DFT results

| compound | symmetry | functional | result |
|---|---|---|---|
| orthorhombic intermetallic Nb14WIr | Cmmm | r²SCAN | d_NN(Nb–W) 2.76 Å; d_NN(Nb–Ir) 2.77 Å; shortest Nb–Nb bond length 2.81 Å |
| tetragonal Fe2AlSi (iron aluminum silicide) | P4/mmm | r²SCAN | average spin moment per Fe atom including induced moments 0.19 μ_B |
| Hf2ZrPd4As4 | Pm | r²SCAN | Hf 5d partial density of states at the Fermi level per eV per Hf atom 0.13; Zr 4d partial density of states at the Fermi level per eV per Zr atom 0.20; Pd 4d partial density of states at the Fermi level per eV per Pd atom 0.057; As 4s partial density of states at the Fermi level per eV per As atom 0.004; As 4p partial density of states at the Fermi level per eV per As atom 0.058 |
| tetragonal CuNiPuO6 (copper nickel plutonium oxide) | P42nm | r2SCAN+U | site-projected magnetic moment of Cu -0.93 μ_B; site-projected magnetic moment of Ni 1.50 μ_B; site-projected magnetic moment of Pu 1.34 μ_B |